Computed values

Compound  Space group  System  Functional  Remark  Result
4H-SiC  -  Si-on-C antisite, 4H polytype, charge +1, nearly C3v symmetry  r2SCAN meta-GGA  may depend on the cell's size and k-points  mean distance from Si to 4 Si neighbours (for the defect's Si) 2.174 Å; net spin moment 1 μB
diamond cubic Si  Fd-3m  interstitial Si, charge +2, Td symmetry  RPBE at r²SCAN's lattice  -  mean distance from Si to 4 Si neighbours (for the defect's Si, 64-site cell, one k-point) 2.467 Å